Computed values

* corundum (Al2O3), Ta substitutional on Al (Ta_Al), charge -3, spin 1/2, about C1 symmetry, nucleus: O with 3 Al at 1.80 to 2.10 Å and 1 Ta at 2.15 Å, 2.15 Å from the atom with the most spin: r²SCAN on HSE06 geometries (remark: this charge is never the stable one) e²qQ/h for ¹⁷O 2.67 MHz, spin density integrated over the atom's Voronoi cell 0.059 electrons
* amorphous form of InGaZnO4, O atom (neighbours Ga at 1.81 Å (which has 4 O), In at 2.17 Å (5 O), In at 2.21 Å (6 O); 3.6 Å from the defect) at an O vacancy with one H 4.1 Å away (charge 0; as H on metal; the missing O was bonded to 2 In, 1 Ga and 1 Zn; the metals nearest to the vacant site are In at 1.9 Å, In at 2.1 Å, Zn at 2.2 Å, Ga at 3.3 Å and Ga at 3.4 Å): r2SCAN (remark: a learned potential made the glass; it may ionize in a larger cell; this form is never the stable one in HSE06) atomic s spin population ρs in the PAW sphere 0.007 electrons, p component of the local spin magnetization in the PAW sphere 0.055 electrons
* A-La2O3, Ge-Si pair (Ge_La–Si_La), charge -1, spin 1/2, about C1 symmetry, nucleus: O with 1 Ge at 1.95 Å and 3 La at 2.40 to 2.43 Å, 1.95 Å from the atom with the most spin: DD-PBE0 on HSE06 geometries (remark: this charge is never the stable one) Fermi contact hyperfine coupling a_iso of ¹⁷O -3.52 MHz, ¹⁷O anisotropic HFCC A_aniso (A∥ = A_iso + 2A_aniso) -7.85 MHz, e²qQ/h for ¹⁷O -3.08 MHz, spin density integrated over the atom's Voronoi cell 0.060 electrons
* C solute at the Σ19(116)[1-10] symmetric tilt GB in bcc W, interstitial, 1.62 solute atoms/nm²: r²SCAN + Landauer transport (remark: this method missed its lab check on pure metals' clean boundaries; the functionals differ widely on the added resistance; may not be converged) change in specific resistance relative to the clean grain boundary -0.16 fΩ m², area-specific resistance 1.15 fΩ m², mean probability of electron backscattering at the interface 50.1 %, conductance per area from the Landauer formula 0.4377 ×10¹⁵ S/m²
* a single Fe adatom at a close-packed step of Mo(110): transition-state theory on RPBE with r²SCAN+rVV10's prefactor (remark: the same calculation in r2SCAN+rVV10 missed its lab check on barriers) on-terrace surface-diffusion hopping rate per path at 25 °C 230000 s⁻¹, on-terrace surface-diffusion hopping rate per path at 100 °C 5.6e+06 s⁻¹, on-terrace surface-diffusion hopping rate per path at 250 °C 2.1e+08 s⁻¹, on-terrace surface-diffusion hopping rate per path at 400 °C 1.6e+09 s⁻¹
* the reaction SiF3* → SiF2* + F* on Ir(100): harmonic transition-state theory on RPBE//rev-vdW-DF2 base-10 logarithm of the forward reaction rate constant in s⁻¹ at 200 °C -1.6, base-10 logarithm of the forward reaction rate constant in s⁻¹ at 300 °C 0.9, base-10 logarithm of the forward reaction rate constant in s⁻¹ at 400 °C 2.6, log10 of the site-normalized backward rate constant in s⁻¹ at unit coverages, 300 °C 8.7
* Si-O bond-breaking step in wet etching of low-k SiCOH (modeled by the Si(CH3)F2-OSiH3 cluster) by H3PO4 in water, 3 added explicit waters, c(etchant) = 1 mol/L, along the associative path: LC-ωPBE-D3(BJ)/SMD//B3LYP-D4 (remark: this method missed its lab check) ΔGRC relative to isolated reactants (T = 25 °C) 31.2 kJ/mol, activation free energy from the separated reactants to the first transition state (Si–O bond formation) at 25 °C 55.4 kJ/mol, G(first intermediate, adduct) − G(separated reactants) at 25 °C 48.7 kJ/mol, G_rel of the 2nd TS (H transfer, 25 °C, reference: reactants at infinite separation) 64.8 kJ/mol, relative Gibbs energy of the adduct INT2 (25 °C, separated reactants as zero) 61.1 kJ/mol, ΔGPC relative to isolated reactants (T = 25 °C) 36.2 kJ/mol
* O_As point defect close to the Al2O3/In0.5Ga0.5As(001) interface, As-terminated on the In0.5Ga0.5As side, distance into In0.5Ga0.5As from interface 1 of 4.4 Å, interface 1 being the upper (001) face of In0.5Ga0.5As with As termination, against Al2O3, neighbours 2 Ga + 2 In: HSE06 (remark: one site in one model; a metastable level; includes a wider rearrangement of the stack; this method missed its lab check) thermodynamic charge-state transition energy (0/-1) from the valence band top of In0.5Ga0.5As 0.22 eV, E_CBM(In0.5Ga0.5As) − ε(0/-1) 0.30 eV, thermodynamic charge-state transition energy (0/-1) measured from the valence band top of amorphous Al2O3 4.29 eV, Ec − E(0/-1), amorphous Al2O3 1.15 eV
* zircon-type ZrSiO4, O-site vacancy (V_O), total magnetic moment 1 μB for q = -1 and 0 μB for q = -2, metastable configuration at q = -1: DD-r²SCAN (remark: the spin is unsure; a lower electronic state was found; such values missed their lab check) reorganisation energy λ for q = -1, starting at the q = -2 equilibrium geometry 1.02 eV, Huang–Rhys factor on the q = -1 potential energy surface, starting from the q = -2 structure 29, ħΩ (charge -1, -1/-2 configuration coordinate) 28 meV, reorganisation energy λ for q = -2, starting at the q = -1 equilibrium geometry 1.00 eV, Huang–Rhys factor on the q = -2 potential energy surface, starting from the q = -1 structure 26, ħΩ (charge -2, -1/-2 configuration coordinate) 31 meV
* β-Ga2O3 [C2/m, No. 12], Cd substitutional on Ga (Cd_Ga), on Ga bonded to 6 O at 2.00 Å on average, magnetization 1 μB per cell at charge 0 and 0 μB per cell at charge -1: HSE06 + one-dimensional multiphonon theory (remark: the host also self-traps holes; from an extrapolated curve; near or past the s-wave limit, so it only shows fast capture; such values missed their lab check badly, and real capture can be far faster) direct multiphonon-emission cross section for valence-band hole capture at 300 K, q = -1 3.9e-13 cm², direct multiphonon-emission cross section for valence-band hole capture at 150 K, q = -1 7e-13 cm², direct multiphonon-emission cross section for valence-band hole capture at 450 K, q = -1 2.9e-13 cm², hole trapping coefficient at 300 K via direct multiphonon emission, trap charge state -1 prior to capture 2.4e-06 cm³/s, Ea of the hole-capture cross-section σp(T) around 300 K (initial charge state q = -1) -0.02 eV
* Cd substituting for Al at the Σ9 (221)[1-10] symmetric tilt grain boundary in fcc Al, one Cd atom per 0.48 nm² of boundary, pulled along its normal at 0 K with the lateral lattice held, 80-site bicrystal 5.6 Å across at its narrowest with boundaries 14 Å apart: PBEsol (remark: not checked against measurements; the clean boundary gave way in part first, so it may depend much on the loading steps; too small to tell from the scatter between runs) relative change in ideal tensile strength σ_max from the clean-boundary value -2.6 %
* interstitial H near the interface of amorphous Al2O3 on amorphous SiO2, 4.7 Å into the amorphous SiO2 from interface 1, bonded to 1 O at charge +1, bonded to 1 Si at charge -1, Fermi level at the VBM of amorphous Al2O3, against H2 molecules: HSE06 (remark: one site in one model; the H stays a proton, with its electrons on the stack's own atoms; not converged with the cell's size; not checked against measurements) E_f (q = 0) 1.69 eV
* reaction Rh(MeCp)(chd)* → Rh(MeCp)* + chd* on Rh(211) precovered with 7.9 O per nm², 1.78 nm² cell, chd: 1,3-cyclohexadiene: harmonic transition-state theory on r²SCAN+rVV10//rev-vdW-DF2 (remark: the same calculation in rev-vdW-DF2 missed its lab check on clean surfaces' barriers; the barrier may be too high, as the path starts above the reactants' lowest state; the surface itself rearranges; the layer rearranges into a higher form than its reference, and a lower one may exist; the slab's lower magnetic state isn't used; may be too fast, as any rise to the separated fragments isn't counted) log10 of the reactive uptake coefficient at 300 °C, excluding site blocking by the layer 0.0
* HfOF2 in amorphous form, reaction Hf* + TMEDA(g) → Hf(TMEDA)* (TMEDA = tetramethylethylenediamine) at a top Hf atom (originally bonded to 6 F), periodic surface cell, 1.39 nm² in area: rev-vdW-DF2//r²SCAN+rVV10 (remark: not checked against measurements; one site of one small amorphous model) energy of reaction for ligand uptake -1.86 eV
* GaN in the flat-layer P6_3/mmc-type hexagonal structure (planarity imposed), with Li on 8.33% and Ti on 16.7% of cation sites, cell and ions relaxed to zero stress, single Ga36Ti8Li4N48 SQS cell: LDA (remark: not checked against measurements) lattice parameter a 3.324 Å, unit-cell dimension along the c axis 4.489 Å
* crystalline GaAlAs2 (P-4m2) with 6.8×10²⁰ cm⁻³ of Se impurities at 3.12% As-site occupancy, ordered alloy, periodically repeated neutral dopants, lattice constants fixed at the undoped r2SCAN values, no SOC: r2SCAN (remark: not checked against measurements) energy separation of the Γ valley from the lowest conduction band minimum in the undoped crystal 0.074 eV, conduction valley shift (EΓ − Ec)_doped − (EΓ − Ec)_undoped -0.010 eV, undoped-host energy of the Γ–M conduction valley 0.94 of the way from Γ toward M, measured from the CBM 0.304 eV, shift on doping of the conduction valley located 0.94 of the way from Γ to M relative to the conduction band minimum 0.021 eV
* fluorinated monoclinic HfO2(-111), with 18.3 F per nm², ligand transfer F* + AlCl2(CH3) → Cl* + AlFCl(CH3), which hands Cl to a top Hf atom (originally bonded to 5 F and 3 O), 1.31 nm² cell: ωB97M-V//r²SCAN+rVV10 (remark: not checked against measurements; other bonds change too; the starting site has a lower form; the surface is metastable, as it has a lower form) reaction energy from the most strongly bound state found to the separated products 2.16 eV
* amorphous oxide with a metal composition of In:Ga:Zn = 1:4:1, O atom (bonded to 1 In, 1 Ga and 2 Zn; 3.86 Å from the defect) at interstitial H (charge -1; as a hydroxyl; nearest metals Zn at 2.4 Å, Ga at 2.5 Å, In at 2.6 Å, Zn at 2.7 Å and Zn at 2.7 Å): r2SCAN (remark: not checked against measurements; a learned potential made the glass; it may ionize in a larger cell; metals trap two of the electrons, and in HSE06 such forms are almost never as stable as charge +1; without the cell's charged background, about 0.2 eV higher per unit of positive charge; with the core hole its sign may differ) initial-state O 1s core-level binding energy shift relative to the O average in the defect-free film -0.18 eV, initial-state O 1s core-level binding energy shift relative to the same atom in the defect-free structure -0.17 eV
* bare θ-TaN(0001), ending in Ta, surface Ta atom (bonded to 3 N, and to Mo and Cl of the adsorbate; level with the adsorbate-free surface's top heavy atom) beside reacted MoO2Cl2 (split into ClMo (on Ta), 2 × O (on Ta) and Cl (on Ta)), coverage 1.12 × 10¹⁴ cm⁻²: r²SCAN+rVV10 (remark: the surface is metastable, as it has a lower form; other products may be lower) minimum Ta–N bond length 2.21 Å, distance from Ta to its farthest bonded N neighbor 2.25 Å, d(Ta–Mo_ads) 2.50 Å, d(Ta–Cl_ads) 2.59 Å
* antipolar o-HfO2 (Pbca) with 18.8% Tb cation substitution compensated by 4.69% vacancies on the O sublattice, cell and ions relaxed to zero stress, single Hf26Tb6O61 SQS cell: HSE06 on r²SCAN+rVV10 geometries (remark: not checked against measurements; the polar phase is strongly distorted; a more distorted form of the stress-free antipolar phase is lower; 4f levels left out) shift of the highest occupied level from its position in the polar Pca2_1 phase, using anion alignment -0.15 eV, conduction-band-minimum shift from the polar Pca21 phase's value, anion-aligned -0.30 eV
* single interstitial Ag atom in a-TiO2, cell average, taking the minimum-energy configuration from each cell: r²SCAN+rVV10 on r²SCAN geometries (remark: not checked against measurements; a learned potential made the glass; charge or spin leaves the guest in some cells) E(2+/+) - E_VBM 0.76 eV
* reaction Ru(C6H6)(chd)* → Ru(chd)* + C6H6* on Al-terminated RuAl(100) precovered with 1.2 chd per nm², 1.61 nm² cell, chd: 1,3-cyclohexadiene: harmonic transition-state theory on RPBE//rev-vdW-DF2 (remark: DFT didn't follow the whole path; may be too fast, as any rise to the separated fragments isn't counted) log10 of the reactive uptake coefficient at 300 °C, excluding site blocking by the layer -27.8
* one adsorbed Y atom on an Ta(110) substrate: transition-state theory on RPBE with r²SCAN+rVV10's prefactor (remark: the same calculation in r2SCAN+rVV10 missed its lab check on barriers) per-path rate constant for hopping in the lowest-barrier direction at 25 °C 1.8e+10 s⁻¹, per-path rate constant for hopping in the lowest-barrier direction at 100 °C 4.3e+10 s⁻¹
* heavily carbon-doped BAs (F-43m, 1.1×10²¹ dopant atoms/cm³ on 3.12% of the boron sites), periodically repeated neutral dopants, lattice constants fixed at the undoped r2SCAN values, no SOC: HSE06 on r²SCAN geometries (remark: not checked against measurements; one dopant per cell can't show mixed charge states) number of free electrons donated by each dopant atom 1